Computed values

SrCaPbTiO6 [I-4], -1.5% biaxial strain in the (001) plane by DFT-r2SCAN -> E(ε) − E(0) 4.869 meV/atom, mean in-plane stress (negative in compression) -4.141 GPa
ordered MgGe0.5Si0.5N2 [#7], -0.8% uniaxial strain parallel to [100] by PET-MAD-S 1.6+D3(BJ) (machine-learned potential) -> E(ε) − E(0) 0.605 meV/atom, σ (uniaxial, tension positive) -2.139 GPa
Ta2VC3 [Immm], +1.5% biaxial strain in the (100) plane, other dimensions held by DFT (LDA) (remark: doubtful) -> E(ε) − E(0) 10.33 meV/atom
AlHN2V [#187], +2% (0001) biaxial strain, out-of-plane dimension fixed by PET-OMat-S (machine-learned potential) -> E(ε) − E(0) 9.267 meV/atom, mean in-plane stress (negative in compression) 8.073 GPa
ordered Ni3Ge0.5Si0.5 [#123], under biaxial strain of -1% in the (001) plane by DFT-PBEsol -> E(ε) − E(0) 2.179 meV/atom, mean in-plane stress (negative in compression) -3.402 GPa
rutile GeO2 [#136], +1.6% uniaxial strain parallel to [100] by DFT (LDA) -> E(ε) − E(0) 1.271 meV/atom, σ (uniaxial, tension positive) 2.955 GPa
WMoAl10 [P312], -1% uniaxial strain along [11-20] by PET-OMAD-S (machine-learned potential) -> E(ε) − E(0) 1.017 meV/atom, σ (uniaxial, tension positive) -2.186 GPa
MnZnO3 [R32], +3% biaxial strain in the (0001) plane, other dimensions held by PET-OMat-S (machine-learned potential) -> E(ε) − E(0) 22.16 meV/atom, mean in-plane stress (negative in compression) 10.79 GPa